Task: estimate the r²SCAN+rVV10 with independent particles and HSE06's gap result for Li4SrSb2 [R-3m].
Answer: ε_∞ (IPA) 8.12, variation of the optical absorption onset with polarisation 0.07 eV, theoretical maximum solar cell efficiency for a film 500 nm thick 6.8 % and linear absorption coefficient at a wavelength of 589 nm 0.03 per μm

Q: What does PBEsol give for α-Ti2Be17?
A: The fully quasi-harmonic average linear thermal expansivity at room temperature using the PBEsol functional is 10.1 10⁻⁶/K and the PBEsol percentage of the other modes' thermal expansion cancelled at room temperature by phonons that stiffen on expansion is 0.0 %.

Q: What does a learned potential give for NiGa [P6/mmm]?
A: The minimum energy cost of exchanging two atoms (MLIP) is 1.91 eV and the ML-potential energy of the most stable other small-cell ordering relative to this one is 225 meV per atom.

Q: What does PBEsol give for Hf4PdH2 [I4/mmm]?
A: The volume is 15.1 Å3/atom.

Q: What does HSE06 give for Li3SbSe3 [P213]?
A: The theoretical minimum direct energy gap is 2.40 eV and the theoretical fundamental gap including spin–orbit effects is 2.19 eV.

Q: What does r²SCAN+rVV10 give for Ag2S [Cmcm]?
A: The electron effective mass for density of states calculations is 0.431 mₑ, the lightest principal electron mass is 0.14 mₑ, the m*_e along the heaviest axis is 0.909 mₑ, the vertical energy gap from the conduction band edge to the next band up is 0.38 eV, the m*_DOS,h is 1.911 mₑ and the effective hole mass m_h* along the direction of smallest mass is 0.242 mₑ.
As measured, Ag2S (α, acanthite, P21/c) has a hole mass of 1.096 m_e (polycrystal). As measured, Ag2S (β) has an electron mass of 0.23 m_e.

Q: What does r²SCAN give for Cs2NaAuS2 [C2/m]?
A: The theoretical minimum direct energy gap is 2.63 eV.

Q: What does r²SCAN, from the Fermi surface give for A15 Ti3Ir?
A: The mean intraband plasma frequency is 3.23 eV.

Task: estimate the r²SCAN+rVV10 with independent particles and HSE06's gap, at 589 nm result for Cs2SeCl6 [Fm-3m].
Answer: Δn at 589 nm (for hν < direct E_g) 0.000 and refractive index at 589 nm (for photon energies below the direct gap) 2.18

Task: estimate the r²SCAN+rVV10 with independent particles and HSE06's gap, at long wavelengths result for Ba2GaSbS5 [Pnma].
Answer: static birefringence Δn (IPA) 0.081 and independent-particle refractive index in the long-wavelength limit 2.41

Task: estimate the r²SCAN result for Ba7B16O31 [C2].
Answer: E_form -2.84 eV atom⁻¹

Q: What does r²SCAN give for PbZn17Sn2S17 [P3m1]?
A: The crystallographic density D_x is 4.55 g/cm³, the energy relative to the most stable decomposition products is 32 meV per atom, the cohesion energy is 3.16 eV atom⁻¹ and the total density of states (TDOS) at E_F is 0.03 per eV per atom.